r2SCAN-L gives Ba2SrAlO (P4/mmm) (remark: doubtful: it includes the strain energy of another functional's geometry) a ΔH$_{mix}$ relative to Ba$_3$AlO (Pm-3m) and Sr$_3$AlO (Pm-3m) of 7.431 meV atom⁻¹.